Calculated properties

At the r2SCAN level, an ultrathin sheet of OsReO₆ (strained +3.2% along both in-plane axes) shows a mean distance to the nearest neighbour of 1.841 Å, a height between the outermost atoms of 6.063 Å, a shortest distance from Re to its first shell of neighbours of 1.687 Å and a longest distance from Re to its first shell of neighbours of 2.118 Å.

According to PBEsol+DMFT, orthorhombic VFe₂Pd₆ (space group No. 69) (-2% [001] uniaxial strain) has a largest lasting moment of a d shell in the paramagnet of 2.569 μB and a largest instantaneous moment of a d shell of 2.787 μB.

According to PBE, Sr2Cr3Ge2 (space group Pmma) has a lattice constant a of 9.513 Å, a lattice constant b of 4.250 Å and a lattice constant c of 7.912 Å.

According to rVV10, monoclinic C₁₂H₈AgN₅O₃ (space group No. 5) (external pressure of 1 GPa) has a lowest optical phonon at the zone centre (negative if imaginary) of 21.17 cm⁻¹.

At the SCAN+rVV10 level, GdNiIn2 (space group Cmcm) shows a magnetic moment of 1.9 μB per atom.

At the r2SCAN level, rhombohedral Mo₁₅Sn₂Se₁₉ (space group No. 167) (-3% biaxial (0001) strain at constant perpendicular cell length) shows a lowest optical phonon at the zone centre (negative if imaginary) of 24.21 cm⁻¹.

At the HSE06+D3(BJ) level, triclinic C₂₆H₂₆Br₂N₂Te₃ (space group No. 2) shows a calculated smallest direct gap of 1.458 eV.

At the PET-MAD-S 1.6 (machine-learned potential) level, AlGaS2Te (space group P43) shows a transverse speed of sound in a polycrystal of 2.504 km/s and an elastic Debye temperature of 278.5 K.

According to PBE+U, hexagonal Eu₂Zn₆Ge₃ (space group No. 189) has a largest spin moment on one atom of 6.730 μB.

According to LDA, rhombohedral Ga₄Al₃PAs₆ (space group No. 160) (remark: doubtful: it includes the strain energy of another functional's geometry) has a formation energy of -0.4 eV per atom.

At the HSE06 level, tetragonal Au₅Zn₄Pb (space group No. 123) (in the unit cell of Au₅Zn₄Ge) shows a calculated band gap of 0.0 eV.

According to r2SCAN, monoclinic ordered Zr₀.₅Ti₀.₅Ag₄ (space group No. 12) has a volume of 18 Å³ per atom.